Calculated properties

1. Gd24Ga8O47 in Pm, no. 6: DFT-r2SCAN calculated band gap Eg 2.86 eV
2. ordered In0.5Ga0.5Sb in Pna21, no. 33: DFT-HSE06 calculated band gap Eg 0.59 eV; vs lab value: In0.5Ga0.5Sb (alloy, F-43m): band gap = 0.34 eV
3. Cs2Rb6K6Si4Te3F24 in I-4m2, no. 119: DFT-HSE06 calculated band gap Eg 3.07 eV
4. Y2O2(SO4) in C2/c: DD-r2SCANH with spin-orbit coupling calculated band gap Eg 8.49 eV